Computed values

Ta on W's site in amorphous W50Si20N30 (mean over sites) was studied in PBEsol on r2SCAN geometries (remark: not checked against measurements; a learned potential made the glass), where its formation energy of the substitutional atom, bulk Ta and W references equals -1.07 eV.

Within ωB97X-D3(BJ), the reactant complex of the gas-phase oxidative addition NiCl2 + CH3CH2I → Ni(C2H5)Cl2I (triplet) is found to have a ΔS(298 K, 1 bar) relative to separated reactants of -133.9 J/(mol K), a sum of Hirshfeld atomic charges Σq over the fragment from reactant 1 of -0.29 e and a total spin population on the atoms of the first reactant of 1.89.

Within PBEsol, Au_6 on single-layer MoTe$_{2}$ (without surface reaction) (remark: the same calculation in r2SCAN+rVV10 missed its lab check; the flat form isn't level) is found to have an E(heaped or upright) − E(flat-lying) of -0.02 eV.

Within r2SCAN, a Ga atom (bonded to 4 O; 2.38 Å from the defect) at interstitial H (charge +1; as a hydroxyl; nearest metals Ga at 2.4 Å, Ga at 2.5 Å, In at 2.6 Å, Ga at 2.9 Å and In at 3.3 Å) in amorphous In-Ga oxide (In:Ga = 1:2) (remark: such values missed their lab check; a learned potential made the glass; includes a lasting rearrangement of the glass) is found to have a C_Q (e²qQ/h) of ⁷¹Ga of 9.0 MHz and an asymmetry parameter η of the electric field gradient tensor of 0.74.

Sb at the Σ7 (21-30)[0001] symmetric tilt grain boundary in hcp Ru (one solute atom per 0.61 nm²) was studied in RPBE (remark: the same calculation in r2SCAN missed its lab check), where its ΔE$_{seg}$ for the most stable segregation site, bulk Ru substitutional reference (negative = attractive) equals -1.35 eV.

Bi diffusion via vacancies in cubic TaC (tantalum carbide) (space group Fm$\bar{3}$m, cubic) (substitutional on the Ta site, paired with V_Ta) was studied in optB86b-vdW on r2SCAN geometries (remark: not checked against measurements), where its E$_{b}$(solute–vacancy), with E$_{b}$ > 0 for attraction equals 0.12 eV.

monoclinic HfO$_{2}$ (P21/c) alloyed with La and W at 6.25% and 3.12% of the metal sites, respectively (no applied stress, one SQS realization with cell contents Hf$_{29}$La$_{2}$WO$_{64}$) was studied in LDA, where its one third of the trace of the static dielectric tensor at fixed strain equals 18.8, its minimum principal value of the static relative permittivity tensor at fixed strain equals 15.1, its intermediate principal value of the clamped static dielectric tensor equals 19.6 and its greatest principal value of the static relative permittivity tensor at zero strain change equals 21.7.

Within HISS + one-dimensional multiphonon theory with HSE06 coupling, S on C's site next to a vacancy of C in C (space group Fd-3m) (net spin 1 μB at charge -1 and 0 μB at charge -2) (remark: other routes probably dominate; such values missed their lab check badly, and real capture can be far faster) is found to have a σ$_{n}$(T = 300 K) for direct multiphonon capture of an electron at a defect of charge -1 of 8.6e-23 cm².

Within HISS + one-dimensional multiphonon theory with HSE06 coupling, the N-vacancy pair (N$_{As}$–V$_{As}$) in zinc-blende GaAs (overall spin moment 0 μB when the defect charge is +1, 1 μB when it is 0) (remark: one charge is never the lowest (negative U); such values missed their lab check badly, and real capture can be far faster) is found to have a direct non-radiative multiphonon capture cross-section for holes at 300 K, defect initially in charge state 0 of 3.3e-17 cm².

Within rev-vdW-DF2//r2SCAN+rVV10, the reaction O-H* + O-POCl2* → (O)2POCl* + HCl (later ligand exchange; following O-H* + POCl3 → O-POCl2* + HCl; the grafted P is bonded to one O of the surface) on amorphous SiO$_{2}$ with 4.1 OH/nm² (cell cross-section 1.45 nm² parallel to the surface) (remark: r2SCAN+rVV10 missed its lab check on barriers; one patch of a glass that a learned potential made) is found to have an energy barrier of 1.79 eV and a reverse barrier height with respect to the products in their adsorbed state of 1.71 eV.

Within PBEsol, the band of the Si-N stretch of NH2 bonded to Si (2 modes per cell) at the reacting site after the step N-H* + Si(nPr)Cl3 → N-Si(nPr)Cl2* + HCl on β-Si$_{3}$N$_{4}$(0001) covered with NH$_{2}$ (6.0 nm⁻²) and NH (6.0 nm⁻²) (cell covering 1.5 square nanometres) (remark: such values missed their lab check in r2SCAN+rVV10; the product may have lower forms) is found to have an intensity-weighted average harmonic wavenumber of 829 1/cm.

t-phase ZrO$_{2}$ (space group P42/nmc) with 6.25 cation% Sn (epitaxially strained to the (001) plane of the polar phase at -2% biaxial strain, in its own lowest-energy orientation, single Zr$_{30}$Sn$_{2}$O$_{64}$ SQS) was studied in r2SCAN (remark: the same calculation in r2SCAN+rVV10 missed its lab check), where its total energy relative to the ferroelectric orthorhombic (Pca2_1) film equals 24.5 meV per formula unit.

Within rev-vdW-DF2, the reaction Rh(EtCp)(CO)2* → Rh(cyclo[C(CHCH3)CHCHCHCH])(CO)2* + H* on Rh(111) precovered with 7.6 CO per nm² (1.57 nm² cell) is found to have a breaking C-H bond distance at the TS of 1.70 angstrom, a magnitude of the imaginary vibrational wavenumber at the saddle point, slab kept rigid of 617 1/cm, a total net Bader charge of the adsorbed species in the TS geometry of 0.38 e and a zero-point energy contribution to the forward activation barrier of -0.18 eV.

A Cr substitutional on Mg in cubic MgZn$_{7}$Se$_{8}$ (magnesium zinc selenide) (space group F$\bar{4}$3m, cubic) (chemically ordered alloy) was studied in r2SCAN, where its Bader charge of the Cr atom in charge state +2 equals 1.27 e, its Bader charge of the Cr atom in charge state +1 equals 1.25 e, its Bader charge of the Cr atom in charge state 0 equals 1.11 e and its Bader charge of the Cr atom in charge state -1 equals 0.81 e.

An As substitutional on O in bixbyite In$_{2}$O$_{3}$ (μ$_{tot}$(q = +5) = 0 μB, μ$_{tot}$(q = +4) = 1 μB, q = +5 in a metastable atomic configuration) was studied in HISS + one-dimensional multiphonon theory with HSE06 coupling (remark: it has rearranged away from the named sites; one charge is never the lowest (negative U); an unsure charge correction; one vibration describes it poorly; from an extrapolated curve; other routes probably dominate; such values missed their lab check badly, and real capture can be far faster), where its σ$_{n}$(T = 300 K) for direct multiphonon capture of an electron at a defect of charge +5 equals 8.1e-23 cm².

Within PBEsol on HSE06 geometries, the C-In pair (C$_{O}$–In$_{Hf}$) in baddeleyite-type HfO$_{2}$ (charge 0, spin 1/2, on the O site with 3 Hf at a mean 2.08 Å, about C1 symmetry, nucleus: In with 5 O at 2.05 to 2.42 Å and 1 C at 2.10 Å, part of the defect, 2.1 Å from the atom with the most spin) is found to have an indium-115 quadrupole coupling constant eQV_zz/h of -455 MHz and a net spin within the atom's Voronoi cell of 0.000 electrons.